Simulation summary

Compound & System & Method & Hirshfeld charge q(Ge) [e] & Least positive Hirshfeld charge on one allyl ligand [e] & Most positive Hirshfeld charge on one allyl ligand [e] & Hirshfeld spin population ρ$_{spin}$(Ge) & Lowest Hirshfeld spin population on one allyl ligand & Highest Hirshfeld spin population on one allyl ligand \\
\hline
gaseous Ge(allyl)2⁺ & doublet, cation of: bis(allyl)germanium & ωB97X-D3(BJ) & 0.44 & 0.28 & 0.29 & 0.42 & 0.14 & 0.44 \\